An O atom (bonded to 2 In and 2 Zn; 3.62 Å from the defect) at an O vacancy (charge 0; the missing O was bonded to 2 In, 1 Ga and 1 Zn; nearest metals In at 1.7 Å, In at 1.9 Å, Zn at 2.6 Å, Ga at 3.2 Å and Ga at 3.3 Å) in amorphous 5:1:3 indium-gallium-zinc oxide was studied in DFT (r2SCAN) (remark: not checked against measurements; a learned potential made the glass; with the core hole its sign may differ), where its initial-state O 1s binding-energy shift (relative to its element's mean in the defect-free film) equals 0.09 eV and its initial-state O 1s binding-energy shift (relative to the same atom without the defect) equals -0.16 eV.
Within DFT (r2SCAN), a Zn atom (bonded to 4 O; 3.04 Å from the defect) at interstitial H (charge +1; as a hydroxyl; nearest metals Ga at 2.2 Å, Zn at 2.4 Å, Zn at 2.6 Å, Ga at 2.9 Å and In at 2.9 Å) in amorphous 2:1:3 indium-gallium-zinc oxide (remark: not checked against measurements; a learned potential made the glass; without the cell's charged background, about 0.2 eV higher per unit of positive charge; with the core hole its sign may differ) is found to have an initial-state Zn 1s binding-energy shift (relative to its element's mean in the defect-free film) of 0.01 eV and an initial-state Zn 1s binding-energy shift (relative to the same atom without the defect) of 0.14 eV.